Q: What does r²SCAN give for CsPrP4O12 in #4?
A: The average Bader charge of Cs is 0.93 e, the average Bader charge of Pr is 2.44 e, the average Bader charge of P is 3.87 e and the average Bader charge of O is -1.57 e.

Q: What does r2SCAN+rVV10 give for Tl2Ag2ZrSe4 in C2/m?
A: The m_e*[010] is 0.23 m_0, the electron effective mass along an axis tilted 19 degrees from [10−1] is 1.0 m_0 and the electron effective mass along an axis tilted 18 degrees from [101] is 1.9 m_0.

Task: estimate the r2SCAN+rVV10 result for PtAu2Bi6 in #162.
Answer: density of states at the Fermi level with spin-orbit coupling 0.41 per eV per atom

Q: What does r²SCAN give for Nb3V3Ir2 in #25?
A: The orbital-resolved DOS at E_F for Nb 4d (eV⁻¹ per Nb atom) is 0.44, the orbital-resolved DOS at E_F for V 3d (eV⁻¹ per V atom) is 0.75 and the orbital-resolved DOS at E_F for Ir 5d (eV⁻¹ per Ir atom) is 0.27.

Task: estimate the r²SCAN result for Zr5Ru4In in #123.
Answer: ρλ along the worst axis 39.5 ×10⁻¹⁶ Ω m²

Q: What does r²SCAN give for Sc4MgZnAl2 in R-3m?
A: The elastic shear modulus is 49.8 GPa, the modulus of elasticity is 122 GPa, the ν is 0.23, the calculated density is 3.38 g/cm³, the modulus of hydrostatic compression is 74.4 GPa and the universal anisotropy index A^U is 2.2.

Q: What does r²SCAN give for SrFeRuGe2 in I-4m2?
A: The ρλ along the worst axis is 31.7 ×10⁻¹⁶ Ω m² and the degree of spin polarization of the current is 29 %.

Q: What does r²SCAN give for Y2Au3GaAl4 in P-4m2?
A: The minimum Au–Al interatomic distance is 2.44 Å, the minimum Ga–Al interatomic distance is 2.58 Å and the minimum Y–Al interatomic distance is 3.22 Å.

Task: estimate the r2SCAN+U+rVV10 result for ZnMnIn2Br6 in P1.
Answer: hole mass m_h at 3 degrees from [01−1] 3.0 m_0, hole mass m_h at 5 degrees from [1−1−1] 7.2 m_0 and effective hole mass along a direction 5° from the a axis 9.6 m_0

Task: estimate the r2SCAN shifted to the HSE06 gap result for SrZnOS in #36.
Answer: direct absorption onset at α = 1 μm⁻¹ 3.83 eV, theoretical absorption onset relative to the band gap 0.03 eV, direct absorption onset at α = 10 μm⁻¹ 4.75 eV, direct-transition absorption coefficient α(589 nm) 0.00 per μm and limiting efficiency of a 0.5-micrometre-thick solar cell based on the direct absorption spectrum 0.2 %

Task: estimate the r2SCAN+U result for Na5Fe2(CO3)2(PO4)2 in #6.
Answer: net magnetic moment μ 0.00 Bohr magnetons per atom

Q: What does r2SCAN+rVV10 give for Rb2SnI3Br in #71?
A: The minimum Sn–Br interatomic distance is 2.86 Å, the minimum Sn–I interatomic distance is 3.03 Å and the minimum Rb–I interatomic distance is 3.59 Å.